Calculated properties

An O atom (neighbours Ga at 1.85 Å (which has 4 O), Zn at 1.91 Å (3 O), Zn at 2.06 Å (4 O), Zn at 2.08 Å (3 O); 3.04 Å from the defect) at an O vacancy (charge 0; the missing O was bonded to 1 Ga and 3 Zn; nearest metals Ga at 1.6 Å, Zn at 1.7 Å, Zn at 2.5 Å, Zn at 2.6 Å and Zn at 3.7 Å) in reduced-density amorphous InGaZnO₄ (ρ = 5.24 g cm⁻³) (broadening = 1 eV, energy calibrated to expt. ZnO peak) was studied in LAK with a full core hole on r²SCAN geometries (remark: not checked against measurements; a learned potential made the glass), where its absolute height of the 1st of 3 peaks in the oxygen K-edge absorption spectrum equals 0.70 Mb, its maximum cross-section σ_max of O K-edge absorption peak 2 of 3 equals 1.29 Mb and its O K-edge XANES peak cross-section (peak 3 of 3) equals 0.45 Mb.